Simulation summary

Li2AuBi [F-43m]; DFT (r2SCAN); electronic density of states N(E_F) with SO coupling: 0.07 per eV per atom